* AsLuNSc (P2/m), superlattice with 1/1 periodicity: DFT (r2SCAN) average nearest-neighbor distance around Sc (CN = 3) 2.429 Å, average nearest-neighbor distance around Lu (CN = 3) 2.393 Å